Computed values

Calculations on Sc on Si's site in 4H-SiC in P63mc (4H polytype, charge 0, spin 1/2, on the quasi-cubic site of Si, about Cs symmetry, nucleus: C with 3 Si at 1.86 to 1.88 Å and 1 Sc at 2.16 Å, with the most spin) with PBEsol on HSE06 geometries yield a carbon-13 contact hyperfine coupling of 29.8 MHz, a ¹³C anisotropic hyperfine parameter b (A∥ = a + 2b) of 31.1 MHz and a site spin magnetisation (Voronoi-cell integration) of 0.327 electrons. Calculations on Be on C's site next to Si on C's site in C in Fd-3m (charge -1, spin 1/2, about C3v symmetry, nucleus: C with 4 C at 1.53 to 1.56 Å, 3.77 Å from the atom with the most spin, mean of 3 alike) with DD-PBE0 on HSE06 geometries yield a carbon-13 contact hyperfine coupling of 20.0 MHz, a ¹³C anisotropic hyperfine parameter b (A∥ = a + 2b) of 2.95 MHz and a site spin magnetisation (Voronoi-cell integration) of 0.026 electrons.